Calculated properties

formula, space group, system, theory, remark, result
niobium trialuminide, "I4/mmm, No. 139", "Ag in solid solution, rich limits set by the pure elements or spontaneous vacancies, ignoring other compounds", r²SCAN, this method missed its lab check, "equilibrium activation energy of diffusion by Al vacancies, from its most stable site (Nb-rich) 3.45 eV; equilibrium activation energy of diffusion by Al vacancies, from its most stable site (Al-rich) 4.45 eV"
ruthenium aluminide, "Pm3̄m, No. 221", "Bi in solid solution, rich limits set by the pure elements or spontaneous vacancies, ignoring other compounds", PBEsol on r2SCAN geometries, the same calculation in r2SCAN missed its lab check; this route is in doubt, "equilibrium activation energy of diffusion by Al vacancies, from its most stable site (Ru-rich) 5.43 eV; equilibrium activation energy of diffusion by Al vacancies, from its most stable site (Al-rich) 8.06 eV"
Al3Sc, Pm-3m, "dissolved Zr, rich limits set by the pure elements or spontaneous vacancies, ignoring other compounds", RPBE on r2SCAN geometries, the same calculation in r2SCAN missed its lab check; this route is in doubt, "equilibrium activation energy of diffusion by Al vacancies, from its most stable site (Al-rich) 5.16 eV; equilibrium activation energy of diffusion by Al vacancies, from its most stable site (Sc-rich) 2.25 eV"
Ni₂Al₃ intermetallic, "P3̄m1, No. 164", "Pt in solid solution, rich limits set by the pure elements or spontaneous vacancies, ignoring other compounds", optB86b-vdW on r2SCAN geometries, the same calculation in r2SCAN missed its lab check; this route is in doubt, "equilibrium activation energy of diffusion by Al vacancies, from its most stable site (Ni-rich) 3.01 eV; equilibrium activation energy of diffusion by Al vacancies, from its most stable site (Al-rich) 6.61 eV"